amorphous HfO2 with 6.7 OH per nm², surface O atom (bonded to H and Hf, and to C of the adsorbate; 0.8 Å above the adsorbate-free surface's top heavy atom) beside intact adsorbed HCHO, coverage 0.84 per nm²
functional: r2SCAN on r2SCAN+rVV10 geometries
remark: one small patch, and a learned potential made the glass; at best metastable, as a reacted form is lower; a bond of the surface opens
Bader charge on O in the ground state: -1.20 e
Bader charge of O with the core hole (hole charge included): -0.79 e

hydroxylated bixbyite In2O3(111), with 3.4 bridging OH per nm², surface O atom (bonded to 3 In, and to Ga of the adsorbate; 0.4 Å below the adsorbate-free surface's top heavy atom) beside the adsorbed product of the step O-GaEt2* + H2O → O-GaEt(OH)* + C2H6 (earlier: GaEt3 binds at O-H and loses Et as C2H6), coverage 0.56 per nm²
functional: r2SCAN on r2SCAN+rVV10 geometries
remark: the product may have lower forms
Bader charge on O in the ground state: -1.30 e
Bader charge of O with the core hole (hole charge included): -0.81 e

adsorbate-free Pt(111), O atom (bonded to C, and to Pt of the surface; accepting an H bond from O) of intact adsorbed hexafluoroacetylacetone (enol), adsorption density 0.94 nm⁻²
functional: r2SCAN on r2SCAN+rVV10 geometries
Bader charge on O in the ground state: -1.04 e
Bader charge of O with the core hole (hole charge included): -0.70 e
Bader electron gain ΔN of the adsorbate in response to core ionization (overestimates the transferred charge): 0.74

bare hexagonal La2O3(0001) surface, O atom (in OH; bonded to H, and to 3 La of the surface; donating an H bond to O) of reacted H2O2 (split into 2 × OH (on La)), adsorption density 0.83 nm⁻²
functional: r2SCAN on r2SCAN+rVV10 geometries
remark: other products may be lower
Bader charge on O in the ground state: -1.40 e

α-Al2O3, chlorine substituting for oxygen neighboring yttrium substituting for aluminum (ClO–YAl), in the q = +1 charge state
functional: r2SCAN
Bader charge on a single O atom at 2.1 Å from the defect centre: -1.59 e
average Bader charge of 2 O atoms 2.2 Å from the defect center: -1.60 e
Bader charge on a single O atom at 2.3 Å from the defect centre: -1.63 e
average Bader charge of 2 Al atoms 2.5 Å from the defect center: 2.50 e
Bader charge on a single O atom at 2.7 Å from the defect centre: -1.67 e
Bader charge on a single O atom at 3.1 Å from the defect centre: -1.58 e

bare β-Si3N4(0001), O atom (bonded to C, and to Si of the surface; one of 2 alike) of intact adsorbed CO2, coverage 0.67 per nm²
functional: r2SCAN on r2SCAN+rVV10 geometries
remark: the surface is metastable, as it has a lower form
Bader charge on O in the ground state: -1.28 e
Bader charge of O with the core hole (hole charge included): -0.74 e
Bader electron gain ΔN of the adsorbate in response to core ionization (overestimates the transferred charge): 0.43
range (max − min) of O 1s shifts over like atoms in the initial-state approximation: 0.08 eV

an extra O atom in amorphous TiB2, in one cell, at the highest saddle of the easiest endless path, with nearby atoms B 1.36, Ti 1.90, Ti 2.04, Ti 2.40 Å away
functional: r2SCAN
remark: a learned potential made the glass
net Bader charge of the oxygen atom: -1.53 e
rough estimate of the partial volume of oxygen: 9.5 Å³
maximum host-atom displacement (B atom): 1.51 Å

Mo(110) slab with a p(2×1) array of O adatoms in threefold-coordinated hollows (½ monolayer), O atom (bonded to C, and to 2 Mo of the surface; one of 2 alike) of intact adsorbed tricarbonyl(1,3-cyclohexadiene)ruthenium, adsorption density 0.89 nm⁻²
functional: r2SCAN on r2SCAN+rVV10 geometries
remark: a bond of the surface opens
Bader charge on O in the ground state: -1.14 e
Bader charge of O with the core hole (hole charge included): -0.76 e
Bader electron gain ΔN of the adsorbate in response to core ionization (overestimates the transferred charge): 0.83
range (max − min) of O 1s shifts over like atoms in the initial-state approximation: 0.26 eV